1. Ba3Sc2Bi4 in C2/m, (110) surface, slab thickness = 13.8 Å: r2SCAN calculated smallest direct gap 0.740 eV
2. MgScNi in P4/mmm, (101) surface, slab thickness = 9.1 Å: LDA E_vac − E_F 3.62 eV